formula & space group & theory & remark & mixing energy relative to La$_{2}$SeSTe$_{4}$ and La$_{2}$MoSTe$_{4}$ in the Amm2 structure [meV per atom] \\
\hline
La$_{4}$MoS$_{2}$SeTe$_{8}$ & #8 & mBEEF & doubtful: it includes the strain energy of another functional's geometry & 7.731 \\